Simulation summary

DFT-r2SCAN run on HfNiP (P63/mmc) finished: volume = 14 Å³/atom